DFT results

compound, space group, method, calculated bandgap [eV]
ordered Sc0.25Al0.75N, Pmn21, HSE06, 5.05
IrSbP, P21/c, HSE06 with spin-orbit coupling, 1.43
Lu3RhO6, P21/c, HSE06, 3.72
Cs3NiCl5, I4/mcm, PBE, 0.28
Si3O4F4, C2, DD-r2SCANH, 12.19
CoMnI, F-43m, r2SCAN+rVV10, 0.00
KAgPdI6, P-31c, HSE06, 0.47
ThHfSe4, P2/m, HSE06, 1.74
K4BeP2, R-3m, HSEsol, 1.82
LuYAl2O6, Pmn21, an optimally tuned hybrid with spin-orbit coupling, 8.80
BaGeTeO6, P312, r2SCANh, 4.96
Nb2OsIrSn2, R3m, r²SCAN, 0.00